crystal & symmetry & method & theoretical band gap [eV] \\
\hline
MgIn2Te4 & I-4, No. 82 & r2SCANh & 2.22 \\